According to PBEsol, Au₆CdZrS₆ (R3) has an orientationally averaged effective hole mass (harmonic average) of 1.431 m_0.

At the PBE+D3 level, a 2D sheet of Sn₂S₃Se (Cm) (2 ML) shows an orientationally averaged effective hole mass (harmonic average) of 0.455 m_0.

According to PBE, YGaAl2O6 (R3) has an orientationally averaged effective hole mass (harmonic average) of 2.109 m_0, a GH of 81.43 GPa, a Young's modulus E in the Hill approximation of 211.6 GPa, an ω_max(Γ) of the simulation cell of 683.4 cm-1, an enthalpy of mixing ΔH_mix from the R32 end members GaAlO₃ and YAlO₃ of -13.74 meV per atom and a Poisson's ratio (Voigt–Reuss–Hill average) of 0.299.

At the r2SCAN level, Zn2SnSiN4 (Pc) shows an orientationally averaged effective hole mass (harmonic average) of 0.913 m_0.

At the PBEsol level, Sn₂SiGeO₈ (Pmmm) shows an orientationally averaged effective hole mass (harmonic average) of 1.669 m_0, a GH of 105.3 GPa, a Young's modulus E in the Hill approximation of 271.8 GPa, an ω_max(Γ) of the simulation cell of 859.6 cm-1, a Poisson's ratio (Voigt–Reuss–Hill average) of 0.290 and a speed of sound (longitudinal, polycrystalline) of 7.623 km/s.

According to r2SCAN, YScGeSiO₇ (P1) (remark: doubtful) has an orientationally averaged effective hole mass (harmonic average) of 2.295 m_0.

At the r²SCAN+D3(BJ) level, a 2D sheet of gamma-gallium selenide (3 ML) shows an orientationally averaged effective hole mass (harmonic average) of 2.718 m_0.

According to PBE, NaLiCO3 (C2/m) (remark: doubtful) has an orientationally averaged effective hole mass (harmonic average) of 2.480 m_0.

According to PBE+D3(BJ), a sheet of α-As2Te3 (C2/m) (1 layer) has an orientationally averaged effective hole mass (harmonic average) of 0.264 m_0.

At the PBEsol level, BNbO4 (I41/amd) shows an orientationally averaged effective hole mass (harmonic average) of 1.805 m_0.

According to LDA, La2LuYO6 (Pm) has an orientationally averaged effective hole mass (harmonic average) of 3.972 m_0 and an enthalpy of mixing ΔH_mix from the Pm end members La₃YO₆ and Lu₃YO₆ of 8.300 meV per atom.

According to SCAN, a 2D sheet of cadmium chloride (CdCl₂) (R-3m) (thickness 1 layer) has an orientationally averaged effective hole mass (harmonic average) of 1.078 m_0.

At the PBEsol level, Ca₃SnTa₄O₁₄ (R-3m) shows an orientationally averaged effective hole mass (harmonic average) of 2.466 m_0.

At the r2SCAN level, a 2D sheet of Hf₂ZrS₄Te₂ (C2/m) (thickness 1 layer) shows an orientationally averaged effective hole mass (harmonic average) of 0.249 m_0.

According to PBE, CdZnSn₂O₆ (R3) has an orientationally averaged effective hole mass (harmonic average) of 2.589 m_0, a GH of 35.65 GPa, a Young's modulus E in the Hill approximation of 97.71 GPa, a stiffness matrix element C11 of 246.9 GPa, a stiffness matrix element C12 of 121.9 GPa and a stiffness matrix element C13 of 71.00 GPa.

At the r²SCAN+D4 level, a 2D sheet of InSbSe₃ (R3m) (thickness 1 layer) shows an orientationally averaged effective hole mass (harmonic average) of 0.379 m_0.